AuGaSn [#216]; r2SCAN; 400–700 nm absorption cross section per volume of a sphere in water in the small-particle limit 12 μm²/μm³; 700–1350 nm absorption cross section per volume of a sphere in water in the small-particle limit 3.7 μm²/μm³
BiSnF5 [#8]; r2SCAN; distance to the convex hull 67 meV atom⁻¹; cohesive energy 3.88 eV/atom; mass density 6.45 g/cc; heat of formation with spin-orbit effects included -2.367 eV/atom
Ag3AlSn [P21/m]; r2SCAN; reflectivity at 450 nm 69 %; reflectivity at 550 nm 74 %; reflectivity at 633 nm 75 %; reflectivity at 650 nm 75 %
CaLa4Ga5 [P4/mmm]; r2SCAN; 400–700 nm absorption cross section per volume of a sphere in water in the small-particle limit 16 μm²/μm³; 700–1350 nm absorption cross section per volume of a sphere in water in the small-particle limit 3.8 μm²/μm³
FeW3(PO4)6 [#1]; r2SCAN+U; calculated direct gap Eg^dir 1.50 eV; calculated SOC-corrected band gap 1.41 eV
HfCuBi [#139]; r2SCAN+rVV10; absolute value of the nuclear quadrupole coupling constant of copper 5.07 MHz; highest zero-field quadrupole resonance frequency of the Cu nuclei 2.53 MHz; electric field gradient Vzz at Bi -51.0 ×10²¹ V/m²; Bi quadrupolar asymmetry parameter ηQ 0.00; absolute value of the nuclear quadrupole coupling constant of bismuth 520 MHz; highest zero-field quadrupole resonance frequency of the Bi nuclei 86.7 MHz
YAg2ScO4 [#164]; r2SCAN; energy offset between the first and second valence bands 0.00 eV
Sc5Ru4Pd [#123]; r2SCAN; elastic modulus c11 258 GPa; elastic modulus c12 88.8 GPa; elastic modulus c13 89.4 GPa; elastic modulus c33 249 GPa; elastic modulus c44 44.7 GPa; elastic modulus c66 48.6 GPa
C16H15NO2 [#2]; r2SCAN+rVV10 shifted to the HSE06 gap; long-wavelength index of refraction 1.76; electronic dielectric constant 3.11; n at 589 nm 1.82; Δn (long-wavelength limit) 0.278; birefringence at a wavelength of 589 nm 0.317; Abbe number 20
CaAgBi [#194]; r2SCAN+rVV10; Fermi-level DOS including spin-orbit effects 0.08 per eV per atom
Sc5P3 [#193]; r2SCAN; Im ε_inter at ħω = 0.5 eV 42; Im ε_inter at ħω = 0.75 eV 34; Im ε_inter at ħω = 1 eV 24; Im ε_inter at ħω = 1.25 eV 17; Im ε_inter at ħω = 1.5 eV 16; Im ε_inter at ħω = 2 eV 10
nickel phosphorus triselenide (NiPSe3) [#148]; r2SCAN+rVV10; electric field gradient Vzz at Se 43.6 ×10²¹ V/m²; Se quadrupolar asymmetry parameter ηQ 0.11
BaSn2VCl8 [#2]; r2SCAN+U+rVV10 shifted to the HSE06 gap; direct-transition absorption onset at α = 1 × 10⁴ cm⁻¹ 3.48 eV; calculated offset of the absorption onset above the band gap 0.25 eV; direct-transition absorption onset at α = 10 × 10⁴ cm⁻¹ 4.79 eV; α_direct at λ = 589 nm 0.00 per μm; ideal solar cell efficiency η (thickness L = 0.5 μm, direct absorption) 1.5 %
Cu3SiSeS3 [Cm]; r2SCAN; shortest Si–S bond length 2.16 Å; shortest Cu–S bond length 2.26 Å; shortest Si–Se bond length 2.30 Å
Ba2BiTe4 [C2/m]; r2SCAN+rVV10; Te 5s-band center vs. EF (occupied states) -10.30 eV; Te 5p electron count per atom (filled states) 4.8; Te 5p-band center vs. EF (occupied states) -1.83 eV
La4AuGaO [#63]; r2SCAN; Im ε_inter at ħω = 0.5 eV 46; Im ε_inter at ħω = 0.75 eV 41; Im ε_inter at ħω = 1 eV 36; Im ε_inter at ħω = 1.25 eV 34; Im ε_inter at ħω = 1.5 eV 24; Im ε_inter at ħω = 2 eV 17
ScHf3Ir4 [#47]; r2SCAN; Im ε_inter at ħω = 3 eV 14; Im ε_inter at ħω = 5 eV 15
PbPdSi(P2O7)2 [P21/m]; HSE06; calculated VBM–CBM gap 4.01 eV
Y2Pt5Ga [#107]; r2SCAN; interband ε2 averaged over 800–2500 nm 39
CePtAl2 [#63]; r2SCAN; largest magnetic moment from the spin density integrated over an atomic sphere 1.00 Bohr magnetons
BaCaCoF6 [#163]; HSE06; calculated VBM–CBM gap 5.23 eV
FePt2Cu [#166]; r2SCAN; 400–700 nm absorption cross section per volume of a sphere in water in the small-particle limit 15 μm²/μm³; 700–1350 nm absorption cross section per volume of a sphere in water in the small-particle limit 3.5 μm²/μm³
SrLaAuS3 [#63]; r2SCAN; average net Bader charge per Sr atom 1.57 e; average net Bader charge per La atom 1.89 e; average net Bader charge per Au atom -0.11 e; average net Bader charge per S atom -1.12 e
Ca5MgTe6 [#12]; r2SCAN+rVV10; shortest Mg–Te bond length 3.04 Å; shortest Ca–Te bond length 3.14 Å